Calculated properties

Formula; Space group; Case; Method; Remark; Result
AlMe2(OiPr) adsorbed on bare GaAs(110); -; molecularly adsorbed at 0.74 per nm²; r²SCAN+rVV10; -; "shortest bond length between an Al atom of the adsorbate and an As atom of the surface 2.60 Å; shortest bond length between an O atom of the adsorbate and an Ga atom of the surface 2.02 Å; largest Δd(Al-O) on adsorption 0.154 Å; largest Δd(C-O) on adsorption 0.060 Å; largest Δd(Al-C) on adsorption 0.028 Å"
hydroxylated m-ZrO2(-111) at a bridging OH coverage of 4.5 nm⁻²; -; "surface Zr atom (bonded to 8 O; 1.9 Å below the adsorbate-free surface's top heavy atom) beside intact adsorbed BCl3, θ = 0.75 nm⁻²"; r²SCAN+rVV10; a bond of the surface opens; "smallest bond length d(Zr–O) 2.08 Å; largest bonded Zr–O distance 2.32 Å"
amorphous HfO2 surface carrying 6.7 × 10¹⁴ OH/cm²; -; "band of the Hf-Cl stretch of Cl bonded to Hf (the lower in wavenumber of 2 such; one mode per cell) at the reacting site after the step O-HfCl3* + H2O → O-HfCl2(OH)* + HCl (earlier: HfCl4 binds at O-H and loses Cl as HCl), lateral cell size 1.2 nm²"; DFT-PBEsol; "not checked against measurements; one small patch, and a learned potential made the glass; the product may have lower forms; less sure, as it couples to atoms that were held"; IR band intensity per simulation cell (electric field along the surface normal) 4.8 km/mol
N on O's site near the interface of amorphous HfO2 on amorphous InGa3Zn2O8; -; 1.9 Å into the amorphous HfO2 from interface 1, at a site bonded to 3 Hf + 1 Zn; HISS; "one site in one model; includes a wider rearrangement of the stack; the same calculation in HSE06 missed its lab check"; "disproportionation energy U_eff for 2 D^q → D^(q+1) + D^(q−1), q = +1 1.11 eV; disproportionation energy U_eff for 2 D^q → D^(q+1) + D^(q−1), q = 0 -1.10 eV"
α-cristobalite SiO2(101) surface with 4.9 single silanol groups per nm²; -; "band of the rock of CH3 bonded to C (mixed with the C-C stretch of CH3 bonded to C; the 3rd highest in wavenumber of 3 such; 2 modes per cell) at the reacting site after the step O-SiMe3* + AlMe2(OiPr) → O-AlMe(OiPr)* + SiMe4 (earlier: SiMe3(NMe2) binds at O-H and loses NMe2 as HNMe2), lateral cell size 1.6 nm²"; rev-vdW-DF2; "such values missed their lab check in r2SCAN+rVV10; the product may have lower forms"; intensity-weighted mean harmonic frequency 904 cm^-1
NbC (niobium monocarbide); Fm-3m; Pd_i migration; RPBE on r²SCAN geometries; "not checked against measurements; the ideal crystal is unstable in this method"; "migration energy for three-dimensional diffusion 2.68 eV; highest saddle-point energy along the Pd diffusion path relative to bulk Pd 9.45 eV; ΔE (true interstitial − most stable form, on a host atom's site) 0.80 eV; interstitial migration energy Em along a path that never takes a substitutional site 1.87 eV"
Co (cobalt); Fm-3m; He interstitial defect (He_i), spin-polarized (FM), energetically preferred site, CN(He–Co) = 4, reference: He in the gas phase; RPBE; not checked against measurements; "heat of solution without zero-point correction 4.57 eV; solution energy E_sol including zero-point energy 4.65 eV"
diamond(111), with one H on each top C atom; -; ordered monolayer of the alkyne C20H38 (C-H* + R-C≡CH → C-CH=CHR*, R = octadecyl), 4.56 molecules per nm², 1 per cell; r²SCAN+rVV10 on rev-vdW-DF2 geometries; not checked against measurements; ΔE_rxn per molecule (vs uncoated surface + gas, negative if favourable) -2.77 eV
gas-phase reaction of Pt(CH3)2(CO)2 with GeH4 giving the oxidative-addition product PtH(GeH3)(CH3)2(CO)2; -; -; CCSD(T)//ωB97X-D3(BJ); "the same calculation in ωB97M-V missed its lab check on activation energies; its basis overbinds saddles with such heavy atoms, so the barrier is probably too low"; H(TS) − H(separated reactants) at 298 K on the singlet (S = 0) surface 75.1 kJ/mol
clean buckled-dimer Ge(100)-p(2×2); -; reaction MeOH → OMe* + H* (dissociative adsorption), 1.28 nm² slab cell; RPBE//r²SCAN+rVV10; r2SCAN+rVV10 missed its lab check on barriers; "barrier height referenced to the adsorbed state 0.86 eV; ΔETS with reactants at infinite separation as reference 0.73 eV; Ea,rev 1.10 eV"
gaseous SeMe(SH); -; name: methyl(sulfanyl)selenium; binary-encounter-Bethe (BEB) theory on G0W0 levels//ωB97X-D3(BJ); not checked against measurements; "Maxwellian EII rate coefficient at kT_e = 2 eV 5.8e-16 m³/s; Maxwellian EII rate coefficient at kT_e = 3 eV 4e-15 m³/s; Maxwellian EII rate coefficient at kT_e = 5 eV 2.2e-14 m³/s; Maxwellian EII rate coefficient at kT_e = 10 eV 1e-13 m³/s"
an extra Ti atom in amorphous Ru72B28; -; relaxed from the largest voids, mean over sites; PBEsol on r²SCAN geometries; "the same calculation in r2SCAN missed its lab check; a learned potential made the glass; other atoms move most in some hops; single hops understate the barrier to diffusion"; lowest single-hop migration barrier 1.79 eV
anatase TiO2 co-doped with 1 Zn on Ti and 2 F on O sites per 16 formula units; -; energetically most favorable arrangement found, stress-free cell (P-4m2); r²SCAN+rVV10; not checked against measurements; "ECN of Zn 5.5; maximum Zn displacement from the ideal position 0.00 Å; maximum O displacement from the ideal position 0.12 Å; maximum F displacement from the ideal position 0.25 Å"
AB-type thermal ALD of Mo on Mo(321) (A = Mo(CH2CHCH2)Cp(CO)2, B = H2O); -; doses: 10 Pa for 2 s then 100 Pa for 10 s, with 5 s purges; a mean-field microkinetic model on rev-vdW-DF2 (worse than guessing on published processes); "this model missed its lab check; every site acts as a step edge in the model; the precursor already loosens a ligand as it lands; the model has no sink for the precursor's carbon, so any that stays limits growth; saturation is unsure, as dense layers rebuild the surface; self-limited growth, with solid C favoured"; net number of Mo atoms deposited per unit area per cycle at 200 °C 0.16 atoms/nm²
Rh; Fm-3m; adsorbed atomic C on the (111) surface, unreconstructed, with the B step (close-packed, with a triangular microfacet), on the vicinal (332) surface with terraces 12.3 Å wide, one C per 8.0 Å of step, with C in the terrace's middle, in an hcp hollow, bonded to 3 Rh of the terrace; DFT-PBEsol; -; "Δz above the unrelaxed top layer of the terrace 0.97 Å; shortest carbon-rhodium distance 1.89 Å"
P42/nmc-phase HfO2 whose cation sites are 6.25% Pr and whose O sites are 1.56% vacant, the vacancies compensating the dopant; -; zero external stress, random alloy modelled by one Hf30Pr2O63 SQS; HSE06 on r²SCAN+rVV10 geometries; "not checked against measurements; the tetragonal cell is distorted, and is tetragonal only on average; 4f levels left out"; calculated band gap (counting any defect levels) 5.9 eV
amorphous oxide with a metal composition of In:Ga:Zn = 10:1:1; -; "O atom (bonded to 3 In; 2.97 Å from the defect) at two interstitial H from a split H2 (charge 0; as one H on metal and a hydroxyl; the metals nearest to either H are In at 1.9 Å, In at 2.0 Å, In at 2.5 Å, In at 2.6 Å and In at 2.7 Å)"; LAK on r²SCAN geometries; "such values missed their lab check; a learned potential made the glass"; ¹⁷O quadrupole coupling C_Q (eQV_zz/h) 5.14 MHz
the reaction 9 Cu(dmap)2(g) + 15 [AlH(CH3)2]2(g) → Cu9Al4(s) + 18 Al(dmap)(CH3)2(g) + 8 Al(CH3)3(g) + 15 H2(g); -; dmap: 1-dimethylamino-2-propoxide; rev-vdW-DF2; this method missed its lab check, putting depositions too far uphill; "ΔEel for the reaction -36.11 eV; reaction Gibbs energy at 200 °C with all gaseous species at partial pressures of 1 bar -46.55 eV; reaction Gibbs energy at 300 °C with all gaseous species at partial pressures of 1 bar -48.58 eV; reaction Gibbs energy at 400 °C with all gaseous species at partial pressures of 1 bar -50.64 eV"
Mo((CH3)3CN)2(CH3NCH2)(N(CH3)2) adsorbed on Mo/Si-terminated tetragonal MoSi2(110); -; -; rev-vdW-DF2; -; "r_max(C–N), adsorbate-internal bonds 1.50 Å; carbon–carbon bond length in the adsorbate 1.54 Å; internal C-H bond length of the adsorbate 1.17 Å"
clean Si(001)-2x1 with its in-plane lattice constant changed by +3.0%; -; neutral N atom on Si's site, 2.51 nm² slab cell; rev-vdW-DF2//r²SCAN+rVV10; "r2SCAN+rVV10 missed its lab check; a bare dimer is flat rather than buckled in some state; includes a rearrangement of the surface; on this stretched face a flat dimer may be lower"; "ΔE_seg (L9 → L3, sub-dimer-row site), <0 favourable -2.13 eV; ΔE(9→6), negative when favorable -0.19 eV"
N diffusion into the stepped Ir(211) surface; -; 4 N adatoms per cell (5.5 per nm²), the least tightly bound one going from its lowest-energy adsorbed state to its lowest-energy absorbed state up to 2.15 Å deep, the rest staying on the surface; RPBE on rescaled rev-vdW-DF2 geometries; "not checked against measurements; metastable, as a structure with two adatoms bonded lies lower"; effective barrier for the overall process, ZPE not included 2.17 eV
WSi2 (tungsten disilicide); I4/mmm; Pd interstitial defect (Pd_i); RPBE on r²SCAN geometries; "not checked against measurements; may not be converged with the cell's size"; solution energy of Pd relative to bulk Pd 4.12 eV
cation-deficient wurtzite AlN with 2.08% of cation sites vacant to compensate O on 6.25% of anion sites; -; (0001) film at -1% biaxial strain, Al47N45O3 cell, uniform polarization reversal through the layered hexagonal structure; r²SCAN+rVV10; -; "volume per cation at the transition state 18.13 Å³; c/a ratio in the transition-state geometry 1.443; calculated band gap (at the transition state) 4.3 eV"
amorphous InGaZnO4 (cooled at 3 K/ps); -; "O atom (of a hydroxyl; neighbours In at 2.14 Å (which has 5 O), In at 2.25 Å (5 O); H at 0.979 Å; 0.98 Å from the defect) at interstitial H (charge +1; as a hydroxyl; nearest metals In at 2.6 Å, In at 2.6 Å, In at 2.6 Å, Zn at 2.7 Å and Zn at 3.0 Å), 1 eV broadening, energy scale calibrated to ZnO's measured peak"; r²SCAN with a full core hole; "such values missed their lab check; a learned potential made the glass"; "oxygen K-edge XAS onset (0.25 Mb cross-section threshold) 532.81 eV; centroid energy of the O K-edge absorption spectrum between 528 and 548 eV 539.20 eV; energy position of peak 1 of 3 in the O K-edge X-ray absorption near-edge structure 533.9 eV; energy position of oxygen K-edge XANES peak 2 of 3 536.7 eV; O K-edge XANES peak position (peak 3 of 3) 538.6 eV"
a-SiOₓ (x = 1.75, Si40O70 model); -; reaction Si-Si + NH3 → Si-NH2 + H-Si of one molecule with one Si-Si bond, one 2.3 Å bond taken for a low-energy product, attacked Si (3 O and 1 Si neighbours) and leaving Si (3 O and 1 Si neighbours at 110°, 110° and 111° to the bond); r²SCAN+rVV10; "not checked against measurements; the glass is a bond-switching model"; encounter complex energy relative to the infinitely separated molecule and glass -0.11 eV
a-InGaO (In:Ga = 1:5); -; "Ga atom (bonded to 5 O; 3.48 Å from the defect) at interstitial H (charge -1; as H on metal; nearest metals Ga at 1.6 Å, In at 2.1 Å, Ga at 3.0 Å, Ga at 3.0 Å and Ga at 3.3 Å)"; DFT-r2SCAN; "not checked against measurements; a learned potential made the glass; usually not the lowest form at this charge; without the cell's charged background, about 0.2 eV higher per unit of positive charge; with the core hole its sign may differ"; "initial-state gallium 1s core-electron binding energy minus its mean value in the film without defects -0.22 eV; Ga 1s BE shift (initial state only, same atom, defective minus pristine) 0.05 eV"
elementary step MoP(PF3)* → MoP* + PF3* on the Mo/N termination of β-Mo2N(001); -; -; harmonic transition-state theory on r²SCAN+rVV10//rev-vdW-DF2; "the same calculation in rev-vdW-DF2 missed its lab check on barriers; an earlier saddle may be higher; further bonds break past the saddle"; "log10 of the forward rate coefficient in s⁻¹ at 200 °C 7.3; log10 of the forward rate coefficient in s⁻¹ at 300 °C 8.2; log10 of the forward rate coefficient in s⁻¹ at 400 °C 8.9; log10 of the backward rate constant in site⁻¹ s⁻¹ at 300 °C and unit coverages 11.5"
substitutionally Nb-doped MgZnO2 (Pmc21, 12.5% of Zn sites, 2.6×10²¹ cm⁻³); -; ordered-alloy crystal, periodically repeated neutral dopant, fixed undoped r2SCAN cell, mirror-only (m) site, no spin–orbit coupling; TASK on r²SCAN geometries; "not checked against measurements; the host is distorted throughout the cell; another form is close in energy, and other methods may prefer it"; "minority-channel Nb d-level centroid in the conduction band, E − E_VBM 6.01 eV; minority-spin Nb d conduction-band level bottom above the VBM 5.15 eV; top of the minority-spin Nb d-derived conduction-band states, measured from the valence band maximum 6.68 eV; occupancy of the minority-spin Nb d level in the conduction band 0.0 %; Nb character of the minority-spin Nb d resonance in the conduction band 67 %"
sapphire (aluminum oxide); -; Os-for-Al substitution (Os_Al), minimum-energy configuration at every charge state; DD-r²SCAN; "the supercell may bias an open shell's anisotropy; not checked against measurements"; "lowest principal value of the force dipole tensor at defect charge q = +1, Fermi level at the top of the valence band (positive when it dilates the crystal) 8.4 eV; intermediate principal double-force moment of the defect (elastic dipole, positive = expansive), charge +1, Fermi level at the top of the valence band 11.1 eV; most positive principal value of the elastic dipole tensor for charge state +1, Fermi level pinned at the VBM (positive for an expansive defect) 17.5 eV"
beta-gallium(III) oxide; -; Ti-H pair (Ti_Ga–H_i), charge +1, at a 6-fold site of Ga, C1 symmetry, atom: the defect's H, with 1 O as neighbours; DFT-r2SCAN; -; "H···O distance to the nearest acceptor that the O–H bond points toward 1.88 Å; oxygen–oxygen distance from the donor to the closest acceptor that its O–H bond points towards 2.81 Å; O-H···O angle to the nearest acceptor that the O-H bond points toward 158 °"
cyclo[CH(SiH2)CHCHCHCH] adsorbed on Si/Ti-terminated Ti5Si3(0001); -; -; rev-vdW-DF2; "the program warned about an electronic state; some starts fell apart, so it may be short-lived"; "adsorbate net charge from Bader charge analysis -0.71 e; adsorption-induced work function change at a coverage of one adsorbate per 1.44 nm² -0.40 eV; wavenumber of the stiffest harmonic adsorbate mode 3135 cm^-1"
wurtzite ZnO with Cd on 25% of the cation sites; -; (0001) film at 0% biaxial strain, one quasi-random Zn36Cd12O48 cell; DFT-PBEsol; "not checked against measurements; the gap is narrow, which makes responses unsure"; "static relative permittivity εr normal to c at constant strain 12.02; static dielectric constant parallel to c at constant strain, ε∥^S 12.63"